{"compound": "Zn on the Al site at the (101)[010] symmetric tilt grain boundary in θ-CuAl2", "system": "substituting on the most open Al site, one solute atom per 0.92 nm²", "method": "r²SCAN", "remark": "not checked against measurements; a lower structure of the clean boundary exists", "solute segregation energy, referenced to a substitutional site in bulk CuAl2 (negative values favour segregation) [eV]": -0.09}
{"compound": "Cu2O(100) with a bridging OH density of 5.6 nm⁻², as a model of the native oxide on Cu", "system": "reaction Hf(NMe2)4 → Hf(NMe2)3* + NMe2* (Hf(NMe2)4 = tetrakis(dimethylamido)hafnium) at a full inhibitor layer of acetylacetone (enol) (bound by Hacac + OH* → C5H7O2* + H2O; 2.8 per nm²), 1.43 nm² cell", "method": "optB88-vdW//r2SCAN+rVV10", "remark": "not checked against measurements; in the adsorbed product the ligand only bridges to the surface", "reaction energy with the products still adsorbed, referenced to the separated reactants [eV]": 1.78}
{"compound": "α-cristobalite SiO2(101) with 4.9 single silanols per nm²", "system": "O atom (in a molecule with no bond to the surface; bonded to S; accepting 2 H bonds from O) of intact adsorbed MeSO3H, coverage 0.61 per nm²", "method": "PBEsol ΔSCF on r2SCAN+rVV10 geometries", "remark": "not checked against measurements", "O 1s binding energy shift relative to O bonded to S in gas-phase methanesulfonic acid [eV]": -0.54}
{"compound": "T-phase (P42/nmc) ZrO2 (110) film with 6 layers of metal ions and vacuum on both sides", "system": "indexed on a 3.6 × 3.6 × 5.2 Å cell, at +1.5% biaxial strain, bare, held to its symmetry", "method": "r2SCAN+rVV10", "remark": "not checked against measurements", "in-plane normal stress of the equally strained bulk along the 5.16 Å lattice vector (positive in tension) [GPa]": 6.89, "tension-positive in-plane stress of the strain-matched bulk at right angles to the 5.16 Å cell edge [GPa]": 4.70, "bulk shear stress magnitude τ at the same strain (in-plane, along the 5.16 Å cell edge) [GPa]": 0.00}
{"compound": "the aqueous conversion of [TiF3(OH)(H2O)2] (distorted octahedral, singlet) to [TiF3(OH)(H2O)] (trigonal bipyramidal, singlet)", "system": "balanced by liquid water", "method": "LC-ωPBE-D3(BJ)/SMD//B3LYP-D4 with no outer waters", "remark": "not checked against measurements", "standard Gibbs free energy change at 25 °C [kJ/mol]": 7.9}
{"compound": "amorphous In-Ga-Zn-O (In:Ga:Zn = 2:2:1)", "system": "Ga atom (bonded to 5 O; to 4 O without the defect; 3.60 Å from the defect) at interstitial H (charge +1; as a hydroxyl; nearest metals Ga at 2.4 Å, In at 2.6 Å, In at 2.7 Å, In at 3.0 Å and Ga at 3.3 Å)", "method": "HSE06 on r2SCAN geometries", "remark": "such values missed their lab check; a learned potential made the glass; includes a lasting rearrangement of the glass; the sign means little, as η is near 1", "⁷¹Ga quadrupole coupling C_Q (eQV_zz/h) [MHz]": -23.8}
{"compound": "ZnO in the flat-layer P6_3/mmc-type hexagonal structure (planarity imposed), 25% of cation sites occupied by Mg", "system": "stress-free, one quasi-random Zn36Mg12O48 cell", "method": "r2SCAN+rVV10", "average volume per cation [Å³]": 22.25, "c/a axial ratio": 1.269}
{"compound": "CH3NC adsorbed on Ir(111)", "method": "rev-vdW-DF2", "q_ads (Bader) [e]": 0.06, "ΔΦ upon adsorption (1 adsorbate per 1.03 nm²) [eV]": -1.41, "top harmonic vibrational frequency of the adsorbed species [1/cm]": 3010}